DFT results

Within r2SCAN, an In atom (bonded to 6 O; to 5 O without the defect; 3.71 Å from the defect) at an O vacancy (charge +2; the missing O was bonded to 2 Ga and 1 Zn; nearest metals Ga at 2.1 Å, Zn at 2.2 Å, Ga at 2.6 Å, Zn at 3.0 Å and In at 3.2 Å) in glassy InGaZnO4 (remark: such values missed their lab check, which had only other elements; a learned potential made the glass) is found to have a nuclear quadrupole interaction constant C_Q(¹¹⁵In) of 265 MHz and an asymmetry η_Q of the quadrupole coupling tensor of 0.87.